Calculated properties

K<sub>4</sub>GeO<sub>4</sub> [No. 2] was studied in r2SCAN meta-GGA, where its r.m.s. amplitude of vibration of oxygen parallel to the a axis at 298 K equals 0.136 Å, its RMS atomic displacement (O, b axis, 298 K) equals 0.134 Å and its rms displacement of O along c at 298 K equals 0.145 Å.

Na2PtO3 [Fddd] was studied in r2SCAN meta-GGA, where its r.m.s. amplitude of vibration of sodium parallel to the a axis at 298 K equals 0.091 Å, its RMS atomic displacement (Na, b axis, 298 K) equals 0.094 Å, its rms displacement of Na along c at 298 K equals 0.089 Å, its r.m.s. amplitude of vibration of platinum parallel to the a axis at 298 K equals 0.056 Å, its RMS atomic displacement (Pt, b axis, 298 K) equals 0.053 Å and its rms displacement of Pt along c at 298 K equals 0.051 Å.

Mg<sub>2</sub>Ca<sub>7</sub>N<sub>6</sub> [No. 12] was studied in r2SCAN meta-GGA, where its r.m.s. amplitude of vibration of calcium parallel to the a axis at 298 K equals 0.104 Å, its RMS atomic displacement (Ca, b axis, 298 K) equals 0.096 Å, its rms displacement of Ca along c at 298 K equals 0.102 Å, its r.m.s. amplitude of vibration of magnesium parallel to the a axis at 298 K equals 0.081 Å, its RMS atomic displacement (Mg, b axis, 298 K) equals 0.083 Å and its rms displacement of Mg along c at 298 K equals 0.089 Å.

Within r2SCAN meta-GGA, La2WO6 [Pmn21] is found to have a r.m.s. amplitude of vibration of oxygen parallel to the a axis at 298 K of 0.099 Å, an RMS atomic displacement (O, b axis, 298 K) of 0.100 Å and an rms displacement of O along c at 298 K of 0.103 Å.

Within r2SCAN+U, CrGeSbO6 [P42nm] is found to have an rms displacement of Cr along c at 298 K of 0.046 Å, an rms displacement of Cr perpendicular to c at 298 K of 0.052 Å, an rms displacement of Ge along c at 298 K of 0.046 Å, an rms displacement of Ge perpendicular to c at 298 K of 0.053 Å, an rms displacement of Sb along c at 298 K of 0.043 Å and an rms displacement of Sb perpendicular to c at 298 K of 0.049 Å.

BaS<sub>3</sub> [No. 18] was studied in r2SCAN+rVV10, where its r.m.s. amplitude of vibration of barium parallel to the a axis at 298 K equals 0.101 Å, its RMS atomic displacement (Ba, b axis, 298 K) equals 0.126 Å, its rms displacement of Ba along c at 298 K equals 0.125 Å, its r.m.s. amplitude of vibration of sulfur parallel to the a axis at 298 K equals 0.148 Å, its RMS atomic displacement (S, b axis, 298 K) equals 0.117 Å and its rms displacement of S along c at 298 K equals 0.116 Å.

ZnCa<sub>3</sub>Ge<sub>5</sub>O<sub>14</sub> [No. 150] was studied in r2SCAN meta-GGA, where its rms displacement of O along c at 298 K equals 0.097 Å and its rms displacement of O perpendicular to c at 298 K equals 0.106 Å.

Within r2SCAN+U, CrYGeO<sub>5</sub> [No. 55] is found to have a r.m.s. amplitude of vibration of germanium parallel to the a axis at 298 K of 0.054 Å, an RMS atomic displacement (Ge, b axis, 298 K) of 0.054 Å, an rms displacement of Ge along c at 298 K of 0.055 Å, a r.m.s. amplitude of vibration of oxygen parallel to the a axis at 298 K of 0.079 Å, an RMS atomic displacement (O, b axis, 298 K) of 0.077 Å and an rms displacement of O along c at 298 K of 0.065 Å.

InScZnS<sub>4</sub> [No. 74] was studied in r2SCAN meta-GGA, where its r.m.s. amplitude of vibration of zinc parallel to the a axis at 298 K equals 0.104 Å, its RMS atomic displacement (Zn, b axis, 298 K) equals 0.101 Å, its rms displacement of Zn along c at 298 K equals 0.102 Å, its r.m.s. amplitude of vibration of scandium parallel to the a axis at 298 K equals 0.090 Å, its RMS atomic displacement (Sc, b axis, 298 K) equals 0.100 Å and its rms displacement of Sc along c at 298 K equals 0.098 Å.

MoHfSr<sub>2</sub>O<sub>6</sub> [No. 14] was studied in r2SCAN+U, where its r.m.s. amplitude of vibration of molybdenum parallel to the a axis at 298 K equals 0.052 Å, its RMS atomic displacement (Mo, b axis, 298 K) equals 0.052 Å, its rms displacement of Mo along c at 298 K equals 0.053 Å, its r.m.s. amplitude of vibration of oxygen parallel to the a axis at 298 K equals 0.084 Å, its RMS atomic displacement (O, b axis, 298 K) equals 0.090 Å and its rms displacement of O along c at 298 K equals 0.086 Å.

beta-UCdO<sub>4</sub> was studied in r2SCAN meta-GGA, where its r.m.s. amplitude of vibration of cadmium parallel to the a axis at 298 K equals 0.091 Å, its RMS atomic displacement (Cd, b axis, 298 K) equals 0.079 Å, its rms displacement of Cd along c at 298 K equals 0.077 Å, its r.m.s. amplitude of vibration of uranium parallel to the a axis at 298 K equals 0.068 Å, its RMS atomic displacement (U, b axis, 298 K) equals 0.090 Å and its rms displacement of U along c at 298 K equals 0.051 Å.

Within r2SCAN+U, SrCaFeP<sub>2</sub>O<sub>8</sub> [No. 2] is found to have a r.m.s. amplitude of vibration of iron parallel to the a axis at 298 K of 0.090 Å, an RMS atomic displacement (Fe, b axis, 298 K) of 0.096 Å, an rms displacement of Fe along c at 298 K of 0.087 Å, a r.m.s. amplitude of vibration of phosphorus parallel to the a axis at 298 K of 0.077 Å, an RMS atomic displacement (P, b axis, 298 K) of 0.074 Å and an rms displacement of P along c at 298 K of 0.077 Å.

Ca<sub>4</sub>AsPO [No. 107] was studied in r2SCAN meta-GGA, where its rms displacement of O along c at 298 K equals 0.152 Å and its rms displacement of O perpendicular to c at 298 K equals 0.071 Å.

Within r2SCAN+U, Ni<sub>3</sub>B<sub>2</sub>O<sub>6</sub> [No. 58] is found to have a r.m.s. amplitude of vibration of nickel parallel to the a axis at 298 K of 0.065 Å, an RMS atomic displacement (Ni, b axis, 298 K) of 0.066 Å, an rms displacement of Ni along c at 298 K of 0.065 Å, a r.m.s. amplitude of vibration of boron parallel to the a axis at 298 K of 0.061 Å, an RMS atomic displacement (B, b axis, 298 K) of 0.069 Å and an rms displacement of B along c at 298 K of 0.067 Å.

CdZn3Se4 [Amm2] was studied in r2SCAN+rVV10, where its r.m.s. amplitude of vibration of cadmium parallel to the a axis at 298 K equals 0.136 Å, its RMS atomic displacement (Cd, b axis, 298 K) equals 0.130 Å, its rms displacement of Cd along c at 298 K equals 0.129 Å, its r.m.s. amplitude of vibration of zinc parallel to the a axis at 298 K equals 0.118 Å, its RMS atomic displacement (Zn, b axis, 298 K) equals 0.121 Å and its rms displacement of Zn along c at 298 K equals 0.119 Å.

Within r2SCAN meta-GGA, FeLi<sub>4</sub>N<sub>2</sub> [No. 2] is found to have a r.m.s. amplitude of vibration of nitrogen parallel to the a axis at 298 K of 0.110 Å, an RMS atomic displacement (N, b axis, 298 K) of 0.110 Å and an rms displacement of N along c at 298 K of 0.088 Å.

Within r2SCAN+rVV10, CuC<sub>4</sub>N<sub>2</sub>H<sub>4</sub>Cl<sub>2</sub> [No. 12] is found to have a r.m.s. amplitude of vibration of chlorine parallel to the a axis at 298 K of 0.140 Å, an RMS atomic displacement (Cl, b axis, 298 K) of 0.125 Å and an rms displacement of Cl along c at 298 K of 0.139 Å.

Li2PtO3 [C2/m] was studied in r2SCAN meta-GGA, where its r.m.s. amplitude of vibration of oxygen parallel to the a axis at 298 K equals 0.078 Å, its RMS atomic displacement (O, b axis, 298 K) equals 0.077 Å and its rms displacement of O along c at 298 K equals 0.078 Å.

Within r2SCAN+U, YCoF5 [C2/c] is found to have a r.m.s. amplitude of vibration of fluorine parallel to the a axis at 298 K of 0.136 Å, an RMS atomic displacement (F, b axis, 298 K) of 0.131 Å and an rms displacement of F along c at 298 K of 0.140 Å.

ZnLi<sub>2</sub>Br<sub>4</sub> [No. 62] was studied in r2SCAN meta-GGA, where its r.m.s. amplitude of vibration of bromine parallel to the a axis at 298 K equals 0.150 Å, its RMS atomic displacement (Br, b axis, 298 K) equals 0.151 Å and its rms displacement of Br along c at 298 K equals 0.136 Å.

Within r2SCAN meta-GGA, Al<sub>8</sub>Fe<sub>4</sub>Ca [No. 139] is found to have an rms displacement of Ca along c at 298 K of 0.080 Å, an rms displacement of Ca perpendicular to c at 298 K of 0.075 Å, an rms displacement of Fe along c at 298 K of 0.063 Å, an rms displacement of Fe perpendicular to c at 298 K of 0.066 Å, an rms displacement of Al along c at 298 K of 0.079 Å and an rms displacement of Al perpendicular to c at 298 K of 0.076 Å.

HfGeS<sub>3</sub> [No. 62] was studied in r2SCAN+rVV10, where its r.m.s. amplitude of vibration of sulfur parallel to the a axis at 298 K equals 0.149 Å, its RMS atomic displacement (S, b axis, 298 K) equals 0.091 Å and its rms displacement of S along c at 298 K equals 0.118 Å.

4H-AlN [P63mc] was studied in r2SCAN meta-GGA, where its rms displacement of Al along c at 298 K equals 0.056 Å, its rms displacement of Al perpendicular to c at 298 K equals 0.055 Å, its rms displacement of N along c at 298 K equals 0.058 Å and its rms displacement of N perpendicular to c at 298 K equals 0.058 Å.

Ru<sub>2</sub>CaO<sub>6</sub> [No. 62] was studied in r2SCAN meta-GGA, where its r.m.s. amplitude of vibration of calcium parallel to the a axis at 298 K equals 0.087 Å, its RMS atomic displacement (Ca, b axis, 298 K) equals 0.073 Å, its rms displacement of Ca along c at 298 K equals 0.070 Å, its r.m.s. amplitude of vibration of ruthenium parallel to the a axis at 298 K equals 0.053 Å, its RMS atomic displacement (Ru, b axis, 298 K) equals 0.055 Å and its rms displacement of Ru along c at 298 K equals 0.056 Å.